PBEsol gives a neutral Rh-on-Ge antisite (Rh_Ge) in RhPtGe (space group F-43m) (24-atom cell, from the pure elements) an E_f of 3.71 eV. HSE06 predicts that a neutral vacant Ti site (Va_Ti) (next to 9 Al and 3 Ti) in Ti4NbAl5 (space group Cm) (30-atom cell) has a D(E) averaged from about 0.4 eV below to about 0.4 eV above EF of 0.560 states/eV per atom. HISS predicts that a neutral vacant Ca site (Va_Ca) in CaRuO4 (space group I41) (24-atom cell) has a theoretical energy separation between the highest filled and lowest empty states of 0.139 eV, a net spin magnetization integrated over the cell of 0.000 Bohr magnetons and a maximum site-projected spin moment of 0.980 Bohr magnetons. WC gives a neutral Li interstitial in Sr3FeN3 (space group P63/m) (28-atom cell) a D(E) averaged from about 0.4 eV below to about 0.4 eV above EF of 0.363 states/eV per atom, a net spin magnetization integrated over the cell of 0.003 Bohr magnetons and a maximum site-projected spin moment of 1.983 Bohr magnetons. r2SCAN gives Bi2Si2O7 (space group C2/m) a hole conductivity effective mass (directional harmonic mean) of 0.930 m₀. r2SCAN predicts that Nb10LiGa7 (space group Cm) (far pair) (remark: doubtful: the cells may differ in a second way, such as a distortion that only some of them made, so their differences needn't come from the stated change) has a pairwise interaction energy ΔE_int (positive = repulsive) of -1.051 eV. vdW-DF3-opt2 predicts that a (1 1 0)-oriented SnGe2 surface (space group Imma) (4.0 Å film, hydrogen-capped) (remark: doubtful: it includes the strain energy of another functional's geometry) has a surface energy referenced to the bulk and molecular H2 of 0.498 J m-2. r2SCAN+rVV10 gives H on the O site (H_O) in corundum-type titanium sesquioxide (space group R-3c) (16.7% H) (remark: doubtful: the average over energy may be far from the value at the Fermi level itself, and can even change the other way) a D(E) averaged from about 0.4 eV below to about 0.4 eV above EF of 0.496 states/eV per atom. B3LYP predicts that F substituting for O in MgMnC2O6 (space group R-3) (1 in 18) has a theoretical maximum bandgap in the neighbourhood of the Fermi energy of 3.861 eV, a theoretical energy separation between the highest filled and lowest empty states of 3.861 eV, a net spin magnetization integrated over the cell of 14 Bohr magnetons and a maximum site-projected spin moment of 4.597 Bohr magnetons. HSE03 gives PdTe2 (space group Pa-3) a theoretical energy separation between the highest filled and lowest empty states of 0.000 eV. v2-sregTM gives a neutral vacant Ta site (Va_Ta) in TaRuGe (space group P-6m2) (36-atom cell) a D(E) averaged from about 0.4 eV below to about 0.4 eV above EF of 0.598 states/eV per atom. r2SCAN predicts that a (11-20)-oriented Ba3SnN surface (space group P63/mmc) (15.1 Å film) has an E_surf of 0.50 J m-2. HSE06 gives a (1 0 0)-oriented Ag4Zn5 surface (space group I4/mmm) (4.1 Å film) a theoretical Eg of 0.00 eV. HSE06 predicts that a neutral Cd-on-Zn antisite (Cd_Zn) in Mg2CdZnTe4 (space group Amm2) (48-atom cell, from the pure elements) has an E_f of -0.08 eV. BLYP predicts that PtPd2Al (space group I4/mcm) has a D(E) averaged from about 0.2 eV below to about 0.2 eV above EF of 0.558 states/eV per atom. PBEsol predicts that a neutral N vacancy (site 5 of 6) in Zr2TiNb3N6 (space group P3m1) (48-atom cell) has a D(E) averaged from about 0.4 eV below to about 0.4 eV above EF of 0.371 states/eV per atom.